Computed values

Ta6SnPb [Pm-3], Ga substituting for Pb, 1 in 4 | PBEsol | cell length a: 5.267 Å | average distance from the dopant site to its 12 nearest neighbors: 2.863 Å | lattice volume change on a per-atom basis: -1.042 %
tetragonal SrPd2Ge2 [I4/mmm, tetragonal] | PBEsol | cell length a: 4.360 Å | unit-cell edge length c: 10.24 Å; vs lab value: a = 4.42, c = 10.104 Å (ThCr2Si2 type, X-ray powder diffraction)